Calculated properties

As-dimer-terminated (2×2)-GaAs(100) with a single H on every dimer, etch step *Ga + *AsH + HCl(g) + H2O(g) → *Ga-Cl + *AsH-H + H2O(g) (HCl splitting its H-Cl bond over Ga and AsH, with H2O as the proton's relay), A = 1.28 nm² per surface cell
functional: r2SCAN+rVV10
length of the new Ga-Cl bond in the product: 2.44 Å
length of the new As-H bond in the product: 1.52 Å

V_C near the interface in SiO2/4H-SiC model 3, with SiO2 on both polar faces, within the 4H-SiC layer, 6.4 Å from its Si-polar (0001) face adjoining SiO2 at interface 1, site bonded to 4 Si
functional: HISS
remark: one site in one model; the same calculation in HSE06 missed its lab check
transition level above valence band of 4H-SiC (+2/+1): 1.86 eV
transition level above valence band of 4H-SiC (+1/0): 1.97 eV
transition level above valence band of 4H-SiC (0/-1): 3.11 eV
transition level above valence band of 4H-SiC (-1/-2): 3.30 eV

surface reaction Al(CH3)2Cl(a) → Al(CH3)Cl(a) + CH3(a) on Al-terminated Al3Ta(110) with F preadsorbed at 15.1 atoms nm⁻², lateral cell area: 1.4 nm²
functional: rev-vdW-DF2
remark: this method missed its lab check on clean surfaces' barriers; the layer has a lower arrangement that the search missed; the saddle has no imaginary mode on a rigid slab; the surface itself rearranges; counts from the reactant's rearranged layer; the search may have missed a lower arrangement of the layer; may include a further rebuilding of the surface; any barrier to entering the layer is left out
energy of the transition state relative to the gas-phase reactant: 0.15 eV

anatase titanium dioxide, Mg–Y defect pair (MgTi–YTi), charge -1, atom: O with 1 O at 1.49 Å, 1 Mg at 1.98 Å, 1 Ti at 2.02 Å and 1 Y at 2.25 Å, 2.0 Å from the defect
functional: r2SCAN ΔSCF
remark: such values missed their lab check
core-level O 1s binding-energy shift (relative to the perfect crystal): 2.40 eV
initial-state part of the O 1s shift (relative to the perfect crystal): 1.82 eV
final-state (screening) part of the O 1s shift (relative to the perfect crystal): 0.58 eV